Calculated properties

- wurtzite-type AlN with magnesium substituted on 16.7% and hafnium on 16.7% of the cation sites, relaxed lattice parameters and positions (zero stress), one Al32Mg8Hf8N48 SQS, no configurational averaging: DFT (LDA) c-axis longitudinal acoustic velocity with piezoelectric stiffening 7.51 km/s
- neutral Ge atom interacting with a neutral Mo atom in vacuum, classical trajectories on the repulsive branch of the lowest potential curve found, at the stated c.m. energy: scalar-relativistic CCSD(T) (remark: not checked against measurements) σm at 100 eV 4.38 Å², σm at 300 eV 2.71 Å², σm at 1000 eV 1.46 Å²
- the reaction SiHN(C(CH3)(NCH3))(CH3)* → SiN(C(CH3)(NCH3))(CH3)* + H* on Sc/Si-terminated ScSi(010) (axes c < a < b): rev-vdW-DF2 (remark: the program warned about an electronic state) dTS(Si-H), breaking bond 2.40 Å, ν_imag of the transition state (magnitude, slab frozen) 503 cm⁻¹, net QTAIM charge on the adsorbate in the transition state -1.28 e, ZPE correction to the forward barrier -0.09 eV
- wurtzite GaN:Zn (18.8% of cation sites) with compensating N vacancies (6.25% of N sites), relaxed lattice parameters and positions (zero stress), one Ga39Zn9N45 SQS, no configurational averaging: DFT-r2SCAN (remark: not checked against measurements) static k value perpendicular to the c-axis at fixed strain 9.72, κ33 (static, fixed strain) 10.96
- gas-phase reaction Si(OtBu)4 + HF → SiF(OtBu)3 + tBuOH: transition-state theory on ωB97M-V//PBE0-D3(BJ) (remark: not checked against measurements; the barrier from the reactants' complex may be much higher) log10 of the effective first-order rate constant in s⁻¹ for 100 Pa of coreactant at 200 °C -5.9, log10 of the effective first-order rate constant in s⁻¹ for 100 Pa of coreactant at 300 °C -4.4, log10 of the effective first-order rate constant in s⁻¹ for 100 Pa of coreactant at 400 °C -3.4
- amorphous In-Ga-Zn oxide (In:Ga:Zn = 5:1:3), O atom (bonded to 4 In; 2.87 Å from the defect) at an O vacancy holding two H (charge +2; as one H on metal and a hydroxyl; the missing O was bonded to 3 In and 1 Ga; nearest metals Ga at 1.8 Å, In at 2.3 Å, In at 2.3 Å, In at 2.3 Å and In at 3.5 Å): LAK on r2SCAN geometries (remark: such values missed their lab check; a learned potential made the glass) ¹⁷O QCC (C_Q) 2.11 MHz
- atomic H on F-precovered Ir(111) (11.6 F/nm²), 1.03 nm² surface supercell: optB88-vdW//rev-vdW-DF2 (remark: the same calculation in rev-vdW-DF2 missed its lab check on clean surfaces) formation energy relative to H2(g) -0.43 eV, adsorption energy relative to that on the clean surface (positive = destabilized) 0.04 eV
- gaseous Ir(thd)(CO), name: carbonyl(2,2,6,6-tetramethyl-3,5-heptanedionato)iridium: binary-encounter-Bethe (BEB) theory on Hartree-Fock orbitals with an ωB97M-V threshold (remark: not checked against measurements; Hartree-Fock's electronic state may differ from DFT's) total ionisation cross section σ_ion for 8 eV electrons 0.130 Å², total ionisation cross section σ_ion for 10 eV electrons 0.724 Å², total ionisation cross section σ_ion for 12 eV electrons 1.88 Å², total ionisation cross section σ_ion for 15 eV electrons 4.56 Å², total ionisation cross section σ_ion for 20 eV electrons 11.8 Å², total ionisation cross section σ_ion for 30 eV electrons 23.6 Å²
- bare TiN(100) slab, reaction [C4H9S]* + RuCp2 → C5H5* + [C4H9S]Ru(C5H5) (RuCp2 = bis(cyclopentadienyl)ruthenium) at a full inhibitor layer of butanethiol (bound by BuSH → C4H9S* + ½ H2; 5.6 per nm²), less one molecule per cell,, supercell area 1.78 nm², p_gas = 10 Pa: transition-state theory on r2SCAN+rVV10 (remark: not checked against measurements; from a constrained structure, not a true saddle; the final products' energy is unknown; the reference layer relaxed to a lower form; with estimated vibrations) log10 of the net turnover frequency in s⁻¹ at 150 °C, neglecting competing reactions -47.7, log10 of the net turnover frequency in s⁻¹ at 250 °C, neglecting competing reactions -38.5, log10 of the net turnover frequency in s⁻¹ at 350 °C, neglecting competing reactions -32.2
- wurtzite-type GaN with magnesium substituted on 6.25% and molybdenum on 2.08% of the cation sites, relaxed lattice parameters and positions (zero stress), one Ga44Mg3MoN48 SQS, no configurational averaging: DFT-r2SCAN (remark: not checked against measurements) static k value perpendicular to the c-axis at fixed strain 10.20, κ33 (static, fixed strain) 11.63
- VSi2 in P6222, interstitial Si, in an open site, not as a dumbbell, lowest such form found: PBEsol + dilute-defect thermodynamics (remark: not checked against measurements) effective formation energy at 300 °C in the stoichiometric crystal 4.64 eV, apparent defect formation energy at 300 °C, 0.2 at.% excess Si 3.59 eV, apparent defect formation energy at 300 °C, 0.2 at.% excess V 5.34 eV
- Br-substituted 2H-MoSe2 (P63/mmc, 1.56% of Se replaced, N_Br = 5.0×10²⁰ cm⁻³), periodically doped bulk layered solid, neutral dopants, cell held at the pristine r2SCAN+rVV10 size and shape, no spin-orbit interaction: r2SCAN on r2SCAN+rVV10 geometries (remark: not checked against measurements) spectral weight retained by the unfolded band at EF 60 %, Br character of the band at the Fermi surface 3.3 %, projected weight of the undoped band on the atom to be replaced, at the Fermi surface 0.3 %
- a 4-layer stack of BN in Ab Bc Ab Bc stacking, sites lettered from the bottom, anions in capitals: r2SCAN+rVV10 interplanar spacing across the van der Waals gap between layers 1 and 2 from the bottom 3.277 Å, interplanar spacing across the van der Waals gap between layers 2 and 3 from the bottom 3.264 Å, interplanar spacing across the van der Waals gap between layers 3 and 4 from the bottom 3.276 Å
- carbon (C) in Fd-3m, cubic, Pt interstitial defect, optimal growth conditions for doping, Pt at 0 eV on a chemical-potential scale where the pure element is 0: r2SCAN with HSE06 band edges (remark: a lower state may be missing; an unsure finite-size correction; not converged with the cell's size; not checked against measurements) formation energy in the +3 charge state with the Fermi level at the valence band maximum 21.20 eV, formation energy in the +2 charge state with the Fermi level at the valence band maximum 20.53 eV
- alpha-aluminium oxide, Sb on the Al site, charge -3, spin 1/2, about C1 symmetry, nucleus: O with 4 Al at 1.86 to 2.06 Å, 2.92 Å from the atom with the most spin: DFT-HSE06 (remark: this charge is never the stable one) isotropic part of the ¹⁷O hyperfine tensor -40.8 MHz, anisotropic ¹⁷O hyperfine coupling constant b (A∥ = a + 2b) -6.03 MHz, oxygen-17 quadrupole coupling constant (QCC) 3.42 MHz, quadrupolar asymmetry parameter ηQ 0.52, spin density integrated over the atom's Voronoi cell 0.045 electrons, spin-up minus spin-down s occupation in the atom's PAW sphere 0.004 electrons
- methylated amorphous SiO2 (a model of SiOCH), with 2.8 Si-CH3 and 1.4 OH per nm², carrying the product of Ru(chd)(CO)3 → Ru(chd)(CO)2* + CO, reaction Ru(chd)(CO)2* + H2 → Ru(chd)(CO)(H2)* + CO, 1.45 nm² cell: HSE06-D3(BJ)//r2SCAN+rVV10 (remark: not checked against measurements; one patch of a glass that a learned potential made; the slab may have a lower form) reaction energy before product desorption, relative to the separated reactants 1.14 eV, reaction energy from the separated reactants to the separated products 1.30 eV, ΔE_des (gaseous product) 0.16 eV
- aluminium arsenide (AlAs), Sn on the As site, defects of charge -1, ignoring scattering from mobile carriers: r2SCAN + T-matrix and Boltzmann transport (remark: this method missed its lab check on dopants that give free carriers; the defect's scattering is probably a little low) kL (300 K, defect conc. 1e17 cm⁻³) 100 W m-1 K-1, κL at 300 K with 1 × 10¹⁸ defects/cm³ 97.9 W m-1 K-1, κL at 300 K with 1 × 10¹⁹ defects/cm³ 81.8 W m-1 K-1, phononic thermal conductivity at 300 K with 1 × 10²⁰ defects per cubic centimeter 43.9 W m-1 K-1, lattice thermal conductivity at 300 K for a defect concentration of 1 × 10²¹ cm⁻³ 17.9 W m-1 K-1
- oxygen vacancy, low-density amorphous InGaZnO4, 5.24 g/cc, model 5 (168 atoms/cell): HSE06 (relaxed in HSE06) (remark: a learned potential made the glass; not checked against measurements; the highest saddle's energy is only estimated; corrected for the glass's own relaxation) percolation barrier for migration, referenced to the deepest site, charge +2 2.12 eV
- bare Co(0001), ordered monolayer of the phosphonic acid C8H19O3P (R-PO(OH)2 → RPO3H* + ½ H2, R = octyl): r2SCAN+rVV10 on rev-vdW-DF2 geometries (remark: not checked against measurements; a small difference, which magnifies errors) differential reaction energy per molecule from 3.17 to 3.81 molecules/nm² (negative = favorable) -3.1 eV, differential reaction energy per molecule from 3.81 to 4.76 molecules/nm² (negative = favorable) -2.5 eV
- solid Al2(tmeda)(Me)6, molecular solid, space group: P21/c, formula units per primitive cell: 2: r2SCAN+rVV10//rev-vdW-DF2 (remark: the same calculation in rev-vdW-DF2 missed its lab check on differences between like compounds; melting and decomposition are ignored; a very soft mode may overstate the entropy and pressure) decadic logarithm of the saturation pressure p_sat in Pa at 25 °C -5.2, decadic logarithm of the saturation pressure p_sat in Pa at 100 °C -0.4, decadic logarithm of the saturation pressure p_sat in Pa at 150 °C 1.8, decadic logarithm of the saturation pressure p_sat in Pa at 200 °C 3.5, solid–vapour equilibrium temperature at 1 Torr 432 K
- the gas-phase reaction Ru(CO)5 → Ru(CO)4 + CO: ωB97M(2)//PBE0-D3(BJ) (remark: this method missed its lab check) ΔH_diss(298 K) of the bond 137.7 kJ/mol
- In-Ga-Zn oxide (amorphous, 2:1:1 metal atomic ratio), O atom (bonded to 2 Ga and 1 Zn; to 1 In, 1 Ga and 1 Zn without the defect; 1.57 Å from the defect) at an O vacancy (charge +2; the missing O was bonded to 1 In, 2 Ga and 1 Zn; nearest metals Ga at 2.1 Å, Ga at 2.2 Å, In at 2.7 Å, Ga at 3.0 Å and Zn at 3.1 Å): LAK on r2SCAN geometries (remark: such values missed their lab check; a learned potential made the glass; includes a lasting rearrangement of the glass) ¹⁷O QCC (C_Q) -5.25 MHz
- cobalt disilicide (CoSi2) in Fm-3m, cubic, Sn interstitial defect: RPBE (remark: not checked against measurements; may not be converged with the cell's size) relative formation energy of Sn (most stable site = 0) under extreme Co-rich conditions, at which a native defect forms at no energy cost 3.84 eV, relative formation energy of Sn (most stable site = 0) under extreme Si-rich conditions, at which a native defect forms at no energy cost 3.38 eV, relative formation energy of Sn (most stable site = 0) at chemical potentials midway between the two limits 3.61 eV
- a Si dangling bond (backed by three Si) near the interface of Hf0.5Zr0.5O2/SiO2 on Si(001), 0.7 Å into the Si from interface 4, the lower (001) face of Si against SiO2: DFT-HSE06 (remark: one site in one model; this method missed its lab check) 29Si isotropic hyperfine interaction at the main spin-bearing atom, charge state 0 -261.3 MHz
- SiH4 adsorbed on Co/Si-terminated CoSi(100) precovered with 20.5 Co per nm², 1.17 nm² cell: rev-vdW-DF2 (remark: this method missed its lab check on clean surfaces; it may split as it lands) E_ads (negative if bound) -1.71 eV
- silicon (100) surface in the 2×1 reconstruction with one hydrogen atom at each end of every dimer, etch step (*Si)2(*SiH)SiF + HF(g) + H2O(g) → (*Si)2SiF2 + *SiH2 + H2O(g) (HF breaking the Si-Si dimer bond, with H2O as the proton's relay; doped with P; P in place of a subsurface Si, two bonds from the site), 1.18 nm² supercell: r2SCAN+rVV10 (remark: this method missed its lab check on barriers; a higher saddle may lie on the way; a state is metallic, and so sensitive to the k-mesh; for very heavy doping, and the dopant's effect is uncertain by about 0.1 eV; the saddle covers only part of the step) E_act (adsorbed reactants → TS) 1.05 eV, barrier height relative to the separated reactants 0.18 eV, reverse barrier from the adsorbed products 1.81 eV
- Al vacancy on Al/Y-terminated D019 Al3Y(10-10), ideal surface with the energetically preferred termination: RPBE (remark: the same calculation in r2SCAN missed its lab check on pure metals' adatoms; a lower path may exist) migration energy barrier transverse to [001] 2.44 eV, activation energy for diffusion perpendicular to [001] (formation + migration), stoichiometric crystal at 300 °C 3.51 eV, hopping barrier across [001] measured from the deepest metastable state on the hop path 1.93 eV
- bare Mo(110), reaction MoO2Cl2 → MoO2Cl* + Cl* at a full inhibitor layer of hexamethyldisilazane (bound by SiMe3(NHSiMe3) → SiC3H10N* + SiC3H9*; 1.3 per nm²), 1.54 nm² cell, gas at 10 Pa: transition-state theory on r2SCAN+rVV10 (remark: not checked against measurements; an unconfirmed saddle; the adsorbed precursor is ionized, so this holds only at about one per cell; the inhibitors move aside, over an unknown barrier; with estimated vibrations) log10 of the net turnover frequency in s⁻¹ at 250 °C, neglecting competing reactions 4.2, log10 of the net turnover frequency in s⁻¹ at 400 °C, neglecting competing reactions 4.2, log10 of the net turnover frequency in s⁻¹ at 550 °C, neglecting competing reactions 4.1
- W native oxide, modeled as a-WO3 with 4.1 OH/nm², reaction HfCpCl3 → Hf(C5H5)Cl2* + Cl* (HfCpCl3 = trichloro(cyclopentadienyl)hafnium), 1.46 nm² surface unit cell: r2SCAN+rVV10 (remark: one patch of a glass that a learned potential made) interatomic distance across the newly formed Hf–O bond in the relaxed product 1.95 Å, interatomic distance across the newly formed Cl–W bond in the relaxed product 2.49 Å
- bixbyite yttrium(III) oxide, F on the O site, charge 0, spin 1/2, about C1 symmetry, nucleus: Y with 6 O at 2.28 to 2.34 Å, 3.71 Å from the atom with the most spin: DD-PBE0 on HSE06 geometries (remark: this charge is never the stable one) spin density integrated over the atom's Voronoi cell 0.114 electrons
- amorphous InZnO_x (In/Zn = 5/1), In atom (neighbours O at 2.03, 2.09, 2.13, 2.16 and 2.23 Å; H at 2.03 Å; nearest metal In at 3.17 Å; 2.03 Å from the defect) at interstitial H (charge 0; as H on metal; nearest metals In at 2.0 Å, In at 2.1 Å, Zn at 3.1 Å, In at 3.2 Å and In at 3.5 Å): LAK on r2SCAN geometries (remark: a learned potential made the glass; the structure isn't a minimum in HSE06; this form is never the stable one in HSE06) s-like net spin within the atom's PAW radius -0.012 electrons, p-projected spin density integrated over the atomic PAW sphere -0.009 electrons, l = 2 spin population in the atom's PAW augmentation sphere 0.020 electrons
- SiF2I* dissociation to SiFI* + F* on the NiSi(111) surface exposing both Ni and Si: harmonic transition-state theory on optB88-vdW//rev-vdW-DF2 (remark: the same calculation in rev-vdW-DF2 missed its lab check on barriers) log10 of the rate constant of the forward reaction in s⁻¹ at 200 °C 4.0, log10 of the rate constant of the forward reaction in s⁻¹ at 300 °C 5.4, log10 of the rate constant of the forward reaction in s⁻¹ at 400 °C 6.5